DFT results

PBEsol predicts that Fe6O (P-31m) has a density of electronic states g(E) within roughly 0.2 eV on either side of the Fermi level of 1.149 states/eV per atom, a spin polarisation in the vicinity of the Fermi level of -15.44 % and a largest atomic spin magnetic moment of 2.304 μB.